[optB88-vdW//r2SCAN+rVV10] NH/TiN(111) (1 ML, adsorbed at the next-layer N sites), butanethiol adsorbed, supercell area of 0.93 nm² (remark: not checked against measurements): molecular adsorption energy (negative if bound) = -0.68 eV
[optB88-vdW//rev-vdW-DF2] adlayer of IrCp on Ir(211), A = 1.09 nm² (remark: not checked against measurements): mean formation energy per adsorbate (0.9 per nm², against Ir(s), CH4(g) and H2(g)) = 3.82 eV, mean formation energy per adsorbate (1.8 per nm², against Ir(s), CH4(g) and H2(g)) = 3.90 eV, mean formation energy per adsorbate (2.7 per nm², against Ir(s), CH4(g) and H2(g)) = 4.08 eV, mean formation energy per adsorbate (3.7 per nm², against Ir(s), CH4(g) and H2(g)) = 4.59 eV
[HISS] O interstitial in amorphous In-Ga-O (In:Ga = 1:2), where at net charge 0 the defect is a peroxide dumbbell, its two O ends bound to Ga at 1.91/1.94 Å and 1.99/2.03 Å respectively (remark: a learned potential made the glass; not checked against measurements, and a related check on crystals missed; a single hole may be bound too weakly; one site in one model): effective correlation energy U = -1.05 eV
[ωB97X-D3(BJ)] gaseous RhH3, name: rhodium trihydride: Rh-H distance (center to ligand) = 1.506 Å, H-Rh-H angle = 83 degrees
[one-shot HSE06 on r2SCAN+rVV10 orbitals and geometries] free-standing (110) film of 10 cation layers cut from zinc blende (F-43m) AlN, planes indexed in a 4.4 × 4.4 × 4.4 Å lattice, (2×2) surface mesh, loading of 3 H2O/54 Å² on each face (remark: not checked against measurements): energy relative to the bulk wurtzite (P63mc) phase and free H2O at 0 K = -15.4 meV per cation, energy of the crystal that it was cut from relative to the bulk wurtzite (P63mc) phase = 51.4 meV per cation
[HSE06] Hf site occupied by Ti in a stack of amorphous HfO2 between two TiN(001) contacts with an extra 5.2 O per nm², interface 2, a-HfO2 side, 9.6 Å from the electrode's surface plane, site bonded to 7 O, 8.6×10¹³ /cm² (remark: one site in one model): charge state at the electrode's Fermi level = 0.00 e, number of Bader electrons that the electrode gains from the defect = -0.01, length of the Ti atom's shortest bond, to O = 1.84 Å, Bader charge of the Ti atom = 2.41 e
[LAK on r2SCAN geometries] amorphous GaZnO_x (Ga/Zn = 1/2), O atom (bonded to 1 Ga and 3 Zn; 2.80 Å from the defect) at an O vacancy holding one H (charge -1; as H on metal; the missing O was bonded to 2 Ga and 1 Zn; nearest metals Zn at 1.6 Å, Ga at 1.8 Å, Zn at 3.0 Å, Ga at 3.2 Å and Zn at 3.3 Å) (remark: such values missed their lab check; a learned potential made the glass; metals trap two of the electrons, and in HSE06 such forms are almost never as stable as charge +1): quadrupole coupling C_Q of ¹⁷O = -1.89 MHz
[HSE06 on r2SCAN geometries] amorphous In-Ga-Zn oxide (In:Ga:Zn = 5:1:3), O atom (bonded to 4 In at 2.11 to 2.32 Å), defect-free, quenched sample 4 (remark: such values missed their lab check; a learned potential made the glass): quadrupole coupling C_Q of ¹⁷O = 3.36 MHz